According to DFT (PBEsol), aluminum at the zinc position (site 1 of 2) in monoclinic MgZn2Te3 (space group P2_1, monoclinic) (1 in every 8 substituted) has a substitution energy of 1.18 eV.
At the MACE-MPA-0 (machine-learned potential) level, Re substituting for Mo in MoNi3 (space group P63/mmc) (1 in 6) shows a substitution energy of 0.41 eV.
At the N12 level, silver at the platinum position (8-fold site) in tetragonal YPt3As (space group I4mm, tetragonal) (1 in every 15 substituted) (remark: doubtful: it includes the strain energy of another functional's geometry) shows a substitution energy of 1.12 eV.
At the hybrid DFT (HSE06) level, lead at the lithium position (site 2 of 5) in triclinic Li4TeO5 (space group P-1, triclinic) (1 in every 16 substituted) shows a substitution energy of 5.83 eV.
At the r2SCAN+SOC level, indium at the antimony position in tetragonal Sn4SbAs2 (space group I-42m, tetragonal) (1 in every 5 substituted) shows a substitution energy of -0.26 eV.
At the DFT (r2SCAN) level, sulfur at the oxygen position (6-fold site) in orthorhombic RbSr2BiO5 (space group Immm, orthorhombic) (1 in every 20 substituted) shows a substitution energy of 3.85 eV.
At the PET-OMat-S (machine-learned potential) level, Ga substituting for Ge (site 1 of 3) in Ge5Si7 (space group P2) (1 in 10) shows a substitution energy of 0.30 eV.
According to DFT (LDA), indium at the zinc position in monoclinic Mg2IrZn2 (space group C2/c, monoclinic) (1 in every 12 substituted) (remark: doubtful: it includes the strain energy of another functional's geometry) has a substitution energy of 0.37 eV.
At the PET-OMat-S (machine-learned potential) level, arsenic at the selenium position in trigonal ordered WSe0.5Te1.5 (space group P-3m1, trigonal) (1 in every 8 substituted) (remark: doubtful: it includes the strain energy of another functional's geometry) shows a substitution energy of 1.13 eV.
At the hybrid DFT (HSE06) level, fluorine at the nitrogen position (next to 4 Hf and 2 W) in tetragonal HfW3N2 (space group P4mm, tetragonal) (1 in every 8 substituted) shows a substitution energy of 1.15 eV.
At the PET-OMat-S (machine-learned potential) level, lead at the phosphorus position in orthorhombic BaAu2P4 (space group Fddd, orthorhombic) (1 in every 16 substituted) shows a substitution energy of 1.23 eV.
At the DFT (LDA) level, phosphorus at the antimony position in orthorhombic AgSbS2 (silver antimony disulfide) (space group Pnma, orthorhombic) (1 in every 8 substituted) (remark: doubtful: it includes the strain energy of another functional's geometry) shows a substitution energy of 0.42 eV.
At the optB88-vdW level, antimony at the selenium position (next to 3 Hf) in monoclinic ordered Hf0.75Ti0.25Se1.5Te0.5 (space group P2/m, monoclinic) (1 in every 24 substituted) (remark: doubtful: it includes the strain energy of another functional's geometry) shows a substitution energy of 2.45 eV.
At the DFT (PBEsol) level, Cd substituting for Zn (site 1 of 3) in HgZnTe2 (space group P1) (1 in 6) shows a substitution energy of 0.05 eV.
According to DFT (r2SCAN), palladium at the iron position in tetragonal FeIr3 (space group P4/mmm, tetragonal) (1 in every 8 substituted) (remark: doubtful) has a substitution energy of 1.06 eV.
According to AM05, magnesium at the aluminum position in FeSi-type PtAl (1 in every 16 substituted) (remark: doubtful: it includes the strain energy of another functional's geometry) has a substitution energy of 0.89 eV.
At the DFT (r2SCAN) level, germanium at the carbon position in rock-salt zirconium(IV) carbide (space group Fm-3m, cubic) (1 in every 16 substituted) shows a substitution energy of 2.74 eV.
According to r2SCAN-L, platinum at the cobalt position (site 2 of 2) in rhombohedral FeCo2NiSe6 (space group R3, rhombohedral) (1 in every 6 substituted) (remark: doubtful: it includes the strain energy of another functional's geometry) has a substitution energy of 0.24 eV.
According to DFT (LDA), strontium at the barium position (8-fold site) in tetragonal Ba3SiO5 (tribarium silicate) (space group I4/mcm, tetragonal) (1 in every 12 substituted) (remark: doubtful: it includes the strain energy of another functional's geometry) has a substitution energy of -0.19 eV.
According to DFT (r2SCAN), Zn substituting for Cd (site 4 of 4) in Cd4HgSeTe4 (space group Cm) (1 in 12) has a substitution energy of 0.01 eV.
At the vdW-DF3-opt2 level, silver at the platinum position (next to 3 Ca, 3 In, 1 La and 4 Pt) in hexagonal CaLaPt4In2 (space group P-6m2, hexagonal) (1 in every 16 substituted) (remark: doubtful) shows a substitution energy of 0.86 eV.
At the r2SCAN+rVV10+SOC level, sulfur at the phosphorus position in monoclinic YPt3P (space group Pm, monoclinic) (1 in every 6 substituted) (remark: doubtful: it includes the strain energy of another functional's geometry) shows a substitution energy of 1.22 eV.
According to hybrid DFT (HSE06), iron at the ruthenium position in tetragonal SrRu2GeAs (space group I4mm, tetragonal) (1 in every 10 substituted) has a substitution energy of 2.27 eV.
At the hybrid DFT (HSE06) level, strontium at the cesium position in tetragonal Cs2HfBrI5 (space group I4mm, tetragonal) (1 in every 8 substituted) (remark: doubtful: it includes the strain energy of another functional's geometry) shows a substitution energy of 1.02 eV.